r²SCAN gives AgBiAsI(112̄0) surface (R3m) (slab thickness = 10.4 Å) (remark: doubtful: the cells may differ in a second way, such as a distortion that only some of them made, so their differences needn't come from the stated change) a surface energy of 0.18 J m-2.
PBE+D3 predicts that Sr₂HgBi₂ (Ibam) has an E_form of -0.67 eV atom⁻¹.
r²SCAN gives the (001) surface of Cr2TiS4 (C2/m) (15.8 Å film) (remark: doubtful) an electron work function of 4.79 eV.
GGA-PBE gives VCo₂Sn(110) surface (Fm3̄m) (slab thickness = 6.4 Å) (remark: doubtful) a slab thickness between the outermost nuclei of 4.807 angstrom.
r²SCAN+rVV10 predicts that the point defect Bi_{Se} in zinc blende mercury(II) selenide (site fraction 1/16) has a substitution energy of 1.63 eV.
GGA-PBEsol predicts that WMo₂(110) surface (I4/mmm) (slab thickness = 8.9 Å) has an electronic density of states near the Fermi level (within about 0.2 eV) of 0.837 states/eV per atom.
HSE06@PBE predicts that SiGe2N4 (Fd-3m) has a calculated VBM–CBM gap of 2.80 eV.
LDA predicts that the point defect V_{Al}× (site 1 of 3) in aluminum(III) oxide (R3̄) (supercell of 40 atoms, under aluminum-rich conditions) (remark: doubtful: it includes the strain energy of another functional's geometry) has an E_form of 12.94 eV.
GGA-PBE predicts that ordered In₀.₇₅Ga₀.₂₅Sb(010) surface (Cm) (slab thickness = 4.6 Å) has an ionisation energy of 4.82 eV.
HSE06@PBE gives K₂HgO₂ (I4/mmm) a calculated VBM–CBM gap of 3.58 eV.
PBE+D3(BJ) predicts that As4P3Cl3 (Pc) has an a of 3.680 angstrom, a b-axis length of 9.934 angstrom and a cell length c of 13.29 angstrom.
rSCAN gives Mg₆TeSeO₁₂ (R3̄) (remark: doubtful) a hole eff. mass (directional harmonic avg.) of 4.528 m0.